r2SCAN+D4 run on rhombohedral (H3O)GeCl3 [R3] finished: theoretical density = 2.04 g/cc, energy above the lowest-energy combination of other phases = 31 meV/atom